DFT results

We ran r²SCAN+rVV10 on the band of the antisymmetric Ge-O stretch of OH bonded to Ge (one mode per cell) at the reacting site before the step Ge-O-H* + HfCl4 → Ge-O-HfCl3* + HCl (earlier: GeCl4 binds at O-H and loses Cl as HCl, then H2O replaces the grafted group's Cl with OH, releasing HCl (three times)) on (101)-oriented alpha-cristobalite SiO$_2$ with 4.9 Q3 Si-OH surface sites per nm² (in-plane cell area of 1.6 nm²) (remark: not checked against measurements) and found that its IR intensity per cell from the dynamic dipole normal to the surface is 81 km/mol.